We ran rev-vdW-DF2 on Sc3ZrGe2C2 (space group P3m1) and found that its density of states within about 0.4 eV of the Fermi level is 0.300 states/eV per atom.
We ran HSE12s on A15 PtV3 (space group Pm-3n) and found that its density of states within about 0.4 eV of the Fermi level is 0.725 states/eV per atom.